Computed values

Q: What does DFT (r2SCAN) give for amorphous Si4O5N2 with one added Sn atom (charge +2, mean over cells' lowest sites) (remark: a learned potential made the glass)?
A: The atoms-in-molecules (AIM) charge on Sn is 1.35 e and the N↑ − N↓ is 0.0 Bohr magnetons.

Task: estimate the DFT (r2SCAN) result for an extra Sn atom in amorphous La2O3 (charge +4, mean over cells' lowest sites) (remark: a learned potential made the glass).
Answer: atoms-in-molecules (AIM) charge on Sn 2.38 e and N↑ − N↓ 0.0 Bohr magnetons

Task: estimate the r2SCAN on r2SCAN+rVV10 geometries result for a Sn atom (bonded to 4 Cl, and to O of the surface) of intact adsorbed SnCl4 on hydroxylated monoclinic HfO2(-111), with 2.3 terminal OH and 2.3 bridging OH per nm² (coverage 0.76 per nm²) (remark: a bond of the surface opens).
Answer: atoms-in-molecules (AIM) charge on Sn in the ground state 2.15 e, QTAIM charge of Sn in the presence of the core hole, including the hole's charge 2.32 e and adsorbate Bader electron gain in the core-hole state (overstates charge transfer) 0.27